Computed values

amorphous Si$_2$N$_2$O surface with NH$_2$, OH and NH densities of 1.7, 3.4 and 3.4 nm⁻², respectively, C atom (in C2HF3O2; bonded to 2 O and C, and to N of the surface) of reacted CF3COOH (inserted into a surface Si-N bond), surface coverage 0.85 nm⁻² by r²SCAN+rVV10 (remark: one small patch, and a learned potential made the glass; the surface is metastable, as it has a lower form; other products may be lower) -> shortest bond length C-O 1.40 Å, longest bond length C-O 1.42 Å, bond length C-C 1.58 Å, bond length C-N (to the surface) 1.41 Å, height above the adsorbate-free surface's top heavy atom -0.2 Å